DFT results

Compound; Case; Method; Remark; Energy of the transition state with respect to the separated reactants [eV]
amorphous HfO₂ with 6.7×10¹⁴ OH/cm²; reaction SiMe2(nOct)(NMe2) → SiMe2(nOct)* + NMe2* (SiMe2(nOct)(NMe2) = (dimethylamino)dimethyl(octyl)silane), slab cell with a surface area of 2.39 nm²; optB88-vdW//r²SCAN+rVV10; "r2SCAN+rVV10 missed its lab check on barriers; one patch of a glass that a learned potential made"; -0.52